r2SCAN on HSE06 geometries run on corundum (Al2O3), lanthanum–lanthanum complex (LaAl–LaAl), charge +1, spin 1/2, about C1 symmetry, nucleus: Al with 6 O at 1.81 to 1.97 Å, 1.97 Å from the atom with the most spin (remark: the isotropic part lacks core polarization) finished: isotropic component of the aluminum-27 hyperfine interaction = -8.63 MHz, b(²⁷Al) = (A_∥ − A_iso)/2 = 1.79 MHz
r2SCAN on HSE06 geometries run on wurtzite AlN, calcium–germanium complex (CaAl–GeAl), charge +1, spin 1/2, about C1 symmetry, nucleus: Al with 4 N at 1.86 to 1.90 Å, 1.9 Å from the atom with the most spin, the lower in isotropic coupling's size of 2 such (remark: the isotropic part lacks core polarization) finished: isotropic component of the aluminum-27 hyperfine interaction = -26.3 MHz, b(²⁷Al) = (A_∥ − A_iso)/2 = 0.52 MHz